Computed values

| formula | space group | method | result |
|---|---|---|---|
| ScCoNi | P3m1 | DFT-r2SCAN | energy of formation -0.37 eV per atom |
| D022 Ni3Mo | - | DFT-r2SCAN | density 9.77 g/cm³; energy above competing phases 28 meV/atom; cohesive energy 4.92 eV/atom; states at Fermi level 0.75 per eV per atom |
| TlBiO8N2 | #13 | G0W0 from r²SCAN | calculated band gap by G0W0 3.20 eV |
| ordered Rb0.25K0.75Se | #5 | an optimally tuned hybrid with spin-orbit coupling | calculated band gap 4.02 eV |